DFT results

Mn4RhAu3 [I4/mmm] was studied in r2SCAN meta-GGA (remark: not the ground state; doubtful: it relaxed to a cell whose proportions differ from the given one's by over 8%), where its DOS near E_F (about ±0.2 eV) equals 0.389 states/eV per atom, its spin polarization ratio near the Fermi energy equals -17.26 %, its shear modulus (VRH average) equals 33.65 GPa, its polycrystalline Young's modulus (Hill) equals 93.02 GPa, its C11 equals 157.0 GPa and its C12 equals 104.5 GPa.
Within MS-PBEl, ZrIn6 [Fm-3m] is found to have a DOS near E_F (about ±0.2 eV) of 0.506 states/eV per atom.
Ta2HfC2Si [I4mm] was studied in r2SCAN meta-GGA, where its DOS near E_F (about ±0.2 eV) equals 0.323 states/eV per atom.
MgPt3Ag2 [P-3m1, No. 164] was studied in SCAN, where its DOS near E_F (about ±0.2 eV) equals 0.323 states/eV per atom.
LiMoOsAl [F-43m, No. 216] (-2.4% biaxial strain parallel to (001)) was studied in DFT (PBEsol), where its DOS near E_F (about ±0.2 eV) equals 0.128 states/eV per atom, its energy relative to the unstrained structure equals 13.03 meV atom⁻¹ and its mean biaxial stress (tension positive) equals -6.251 GPa.
Within r2SCAN meta-GGA, Pt3Cd2 [P-3m1, No. 164] is found to have a DOS near E_F (about ±0.2 eV) of 0.540 states/eV per atom, a direction-averaged Drude plasma frequency of 6.351 eV, an ω_p (basal plane) of 6.762 eV, a ħω_p,c of 5.435 eV, a product of resistivity and electron mean free path, averaged over directions of 8.953 10⁻¹⁶ Ω m² and an in-plane ρ_0 × λ (⊥ c) of 7.351 10⁻¹⁶ Ω m².
HfTaTi2N4 [Cmmm] (on the lattice of HfZrTi2N4) was studied in DFT (PBEsol), where its DOS near E_F (about ±0.2 eV) equals 0.437 states/eV per atom.
Within vdW-DF-cx, LaLiBi2 [P4/nmm] (on the lattice of LaPdBi2) is found to have a DOS near E_F (about ±0.2 eV) of 0.288 states/eV per atom.